When V_Ca^{0} in two-layer pseudowollastonite (calcium metasilicate) [C2/c, No. 15] (Ca-rich chemical potential, lattice site 4c, frac. coords. [0.25, 0.25, 0]) is calculated with r²SCAN, the defect formation enthalpy ΔHf is 11.62 eV.

When V_Cu^{0} in CuMg2InS4 [I-42m, No. 121] (Cu-rich limit) is calculated with r²SCAN, the defect formation enthalpy ΔHf is 1.12 eV.

When a neutral B vacancy in Ni21Zn2B20 [I4/mmm] (site 16n at 0 0.3 0.35, B-rich) is calculated with r²SCAN, the defect formation enthalpy ΔHf is 0.82 eV.

We ran r²SCAN on V_Sr^{0} in SrMg2Ag [Cmcm, No. 63] (Sr-rich limit) and found that its defect formation enthalpy ΔHf is 2.16 eV.

We ran r2SCAN+rVV10 on V_Si^{0} in SiS (silicon monosulfide) [Cmc21, No. 36] (Si-rich limit) and found that its defect formation enthalpy ΔHf is 1.32 eV.

We ran r²SCAN on a neutral Al vacancy in CaAl2O4 [P21/m] (site 2e at 0.84 0.25 0.89, Al-rich) and found that its defect formation enthalpy ΔHf is 12.21 eV.

When V_Zn^{0} in Ca3ZnCoO6 [C2/c, No. 15] (Zn-rich limit) is calculated with r2SCAN+U, the defect formation enthalpy ΔHf is 4.99 eV.

When a neutral B vacancy in Pt4B [R-3m] (B-rich) is calculated with r²SCAN, the defect formation enthalpy ΔHf is 1.10 eV.

We ran r²SCAN on V_Ca^{0} in CaCuO2 [Cmmm, No. 65] (Ca-rich limit) (remark: Another defect let the crystal relax to a form that is 9 meV per atom lower, so the crystal is unstable at 0 K, and these numbers are for the undistorted form) and found that its defect formation enthalpy ΔHf is 6.13 eV.

We ran r²SCAN on Vac_O^{0} in Ba2V2O7 (barium pyrovanadate) [P-1, No. 2] (2i, frac. coords. 0.09 0.44 0.7, μ_O at the O-rich limit) and found that its defect formation enthalpy ΔHf is 4.87 eV.

We ran r²SCAN on V_Au^{0} in Ba6Au3In [P21/m, No. 11] (2e site (0.34, 0.25, 0.92), under Au-rich conditions) and found that its defect formation enthalpy ΔHf is 1.53 eV.

We ran r²SCAN on V_O^{0} in Ruddlesden–Popper Sr3Ti2O7 [I4/mmm, No. 139] (2b position, fractional coordinates (0, 0, 0.5), oxygen-rich conditions) and found that its defect formation enthalpy ΔHf is 4.52 eV.